Simulation summary

Ca3Ga4Pt2 [C2/m] was studied in r²SCAN, where its minimum platinum–gallium bond distance d_min equals 2.49 Å, its minimum calcium–platinum bond distance d_min equals 3.09 Å and its minimum calcium–gallium bond distance d_min equals 3.10 Å.
Cu2Te4TiTl2 [C222] was studied in r2SCAN+rVV10, where its minimum copper–tellurium bond distance d_min equals 2.59 Å, its minimum titanium–tellurium bond distance d_min equals 2.61 Å and its minimum thallium–tellurium bond distance d_min equals 3.54 Å.
Within r2SCAN+rVV10, CsRbGeSeS2 [C2/m] is found to have a minimum germanium–sulfur bond distance d_min of 2.15 Å, a minimum germanium–selenium bond distance d_min of 2.30 Å, a minimum rubidium–sulfur bond distance d_min of 3.33 Å and a minimum cesium–sulfur bond distance d_min of 3.49 Å.
Within r²SCAN, Nb3Ru4V [P4/mmm] is found to have a minimum vanadium–ruthenium bond distance d_min of 2.56 Å and a minimum niobium–ruthenium bond distance d_min of 2.66 Å.
PaNS [P4/nmm] was studied in r²SCAN, where its minimum protactinium–nitrogen bond distance d_min equals 2.28 Å and its minimum protactinium–sulfur bond distance d_min equals 2.98 Å.
AlAu2Sr2 [C2/c] was studied in r²SCAN, where its minimum gold–aluminum bond distance d_min equals 2.65 Å and its minimum strontium–gold bond distance d_min equals 3.25 Å.
AgCl5Li4 [P3m1] was studied in r²SCAN, where its minimum lithium–chlorine bond distance d_min equals 2.36 Å and its minimum silver–chlorine bond distance d_min equals 2.54 Å.
Within r²SCAN, K3AuO3 [P21/c] is found to have a minimum gold–oxygen bond distance d_min of 1.99 Å and a minimum potassium–oxygen bond distance d_min of 2.52 Å.